CrB-type VB in Cmcm by DFT (r2SCAN) → r2SCAN electron-phonon resistivity at 300 K in the lowest-resistivity direction 8.84 uOhm cm, ratio of the largest to the smallest principal resistivity calculated with r2SCAN 1.52, phonon-limited resistivity at 77 K from the Ziman formula (r2SCAN) 0.36 uOhm cm, phonon-limited (1/ρ)(dρ/dT) at T = 300 K from r2SCAN 0.494 % per K, τ<sub>Drude</sub> (300 K, r2SCAN) 28.2 fs, ħω_p (r²SCAN) 4.15 eV
TaAu<sub>2</sub> in I4/mmm by DFT (r2SCAN) → r2SCAN electron-phonon resistivity at 300 K in the lowest-resistivity direction 9.08 uOhm cm, ratio of the largest to the smallest principal resistivity calculated with r2SCAN 1.53, phonon-limited resistivity at 77 K from the Ziman formula (r2SCAN) 2.03 uOhm cm, phonon-limited (1/ρ)(dρ/dT) at T = 300 K from r2SCAN 0.347 % per K, τ<sub>Drude</sub> (300 K, r2SCAN) 9.3 fs, ħω_p (r²SCAN) 7.15 eV
Zr<sub>3</sub>CoSi<sub>3</sub> in Cmcm by DFT (r2SCAN) → r2SCAN electron-phonon resistivity at 300 K in the lowest-resistivity direction 13.44 uOhm cm, ratio of the largest to the smallest principal resistivity calculated with r2SCAN 3.62, phonon-limited resistivity at 77 K from the Ziman formula (r2SCAN) 2.74 uOhm cm, phonon-limited (1/ρ)(dρ/dT) at T = 300 K from r2SCAN 0.391 % per K, τ<sub>Drude</sub> (300 K, r2SCAN) 31.8 fs, ħω_p (r²SCAN) 2.47 eV